Calculated properties

Crystal  Symmetry  Case  Theory  Remark  Result
Zr2WTi2C5 (zirconium tungsten titanium carbide)  R-3m, No. 166  -  BEEF-vdW  doubtful: it includes the strain energy of another functional's geometry  formation enthalpy -0.68 eV/atom
Ti2Pt2InSb (titanium platinum indium antimonide)  I-42d, No. 122  -  LAK  doubtful  electron effective mass 0.73 m0
SrCd2Au2Al2 intermetallic  R-3m, No. 166  -  DFT-r2SCAN  -  formation enthalpy -0.43 eV/atom
Ba4PtAu intermetallic  C2/m, No. 12  -  DFT-r2SCAN  -  density of states N(E) averaged over approximately EF ± 0.2 eV 0.701 states/eV per atom; G_VRH 6.23 GPa; E_VRH 16.22 GPa; Voigt-Reuss-Hill Poisson ratio ν_VRH 0.302; longitudinal acoustic velocity (polycrystalline average) 2.016 km/s; S-wave velocity of the polycrystalline material 1.074 km/s
W2ZrS5Te  P3m1, No. 156  -  DFT-r2SCAN  -  calculated band-gap energy 0.00 eV
Al6MoO12 (aluminum molybdenum oxide)  R-3, No. 148  -  evGW0@r2SCAN  -  calculated minimum direct band gap 4.794 eV
RbRuSe2  C2/c  at 1.5 GPa  DFT-PBEsol  -  V/N 25.7 A^3/atom
gadolinium oxide chloride (GdOCl)  P4/nmm, No. 129  under uniaxial strain of -3% in the [001] direction  DFT-PBEsol  -  net magnetization 2.33 Bohr magnetons per atom